Calculated properties

Cu2HgZn2 (I4/mmm, #139) / r²SCAN+rVV10 / atomic volume: 14 A^3/atom
AuAlTe2 (I-42d), (110) surface / r²SCAN+rVV10 / E_vac − E_VBM: 5.3 eV
NaZnSb (Pnma) / G0W0 with spin-orbit coupling / calculated band-gap energy: 0.7 eV
NaAsTe2 (I4_1md, #109) / r2SCAN meta-GGA / crystal density: 4.99 g/cc / formation energy with respect to competing phases: 66 meV/atom / cohesive energy: 2.51 eV per atom
CuPt3BS5 (P222_1, #17), (121) slab / r2SCAN meta-GGA (remark: may be polar) / surface formation energy: 0.9 J m⁻²
Mg2NbO2F3 (Pmn2_1, #31) / r2SCAN meta-GGA / bulk modulus: 125 GPa
Cs2PtC18H18Cl6 (P-3m1) / HSE06 hybrid DFT / calculated smallest valence-to-conduction band separation at the same k-point: 1.75 eV / calculated fundamental gap including spin–orbit effects: 1.48 eV
Ac4AsS3 (Cmmm, #65) / r2SCAN meta-GGA / bulk modulus: 74 GPa
gallium beta-alumina (GaAl11O17) / r2SCAN meta-GGA / atomic volume: 11 A^3/atom
BiGaTe (R-3m, #166) / HSE06 hybrid DFT / calculated band-gap energy: 0.0 eV
CuBS2 (I-42d), wavelength: 355, thickness: 2000, diameter: 80, bias: 5, gap: HSE06, bands: semilocal, shift: 0.26 / HSE06, with a shift set by hand (remark: with an input set by hand) / calculated band gap energy Eg of the photodiode material: 3.02 eV
ordered Mg2W1.5Mo1.5O8 (P3m1, #156) / r2SCAN meta-GGA / atomic volume: 11 A^3/atom
LaVO4 (P21/c) / r2SCAN meta-GGA / elastic shear modulus: 42 GPa / Young's modulus: 112 GPa
GeNb9O9Cl20F (Cm) / r²SCAN, static, by perturbation theory / static powder SHG coefficient: 50.41 pm/V / largest static nonlinear optical coefficient d for parallel polarisations: 116.76 pm/V
Dy2PS (R-3m, #166) / r2SCAN meta-GGA / crystal density: 7.37 g/cc / formation energy with respect to competing phases: -6 meV/atom / density of states at the Fermi level: 0.30 per eV per atom
ScMgNiGa2Al10 (P4mm, #99) / DFT (PBEsol) / formation energy per atom: -0.2 eV per atom